Simulation summary

Formula  Case  Method  Remark  Result
reaction HfCp(NH)Cl* → HfCp(NH)* + Cl* on Hf/N-terminated HfN(100)  -  r2SCAN+rVV10//rev-vdW-DF2  this method puts whole depositions too far uphill  ΔEr (each adsorbed species calculated separately) 0.15 eV
β-ZrF4(100) surface  ligand transfer F* + AlCl(CH3)2 → CH3* + AlFCl(CH3), which hands CH3 to a top Zr atom (originally bonded to 6 F; already with 1 CH3 in place of as many F), 1.54 nm² cell  r2SCAN+rVV10  not checked against measurements; the product has a lower form  E_rxn, isolated reactants to isolated products 0.92 eV; desorption energy (E_des) of the gas-phase product 1.81 eV
otherwise clean Ge(001)-2×1  reaction SiHCl2* → SiCl2* + H* (decomposition of an adsorbed fragment; the group's H moves to a surface Ge atom that is bonded to its site, and its Si atom bonds to a surface Ge atom that is bonded to its site) at neighbouring atoms of two dimers in one row (Ge-SiHCl2 and Ge-H), 2.56 nm² cell  rev-vdW-DF2//r2SCAN+rVV10  not checked against measurements; the reference surface relaxed to a lower form  energy of reaction 0.19 eV; best-site reaction energy to the product, among the sites sampled -0.08 eV
the reaction CH3CNCH3* → CH3CNCH2* + H* on Ni/Si-terminated NiSi(010) (axes b < a < c)  -  r2SCAN+rVV10//rev-vdW-DF2  not checked against measurements  ΔEr (each adsorbed species calculated separately) 0.05 eV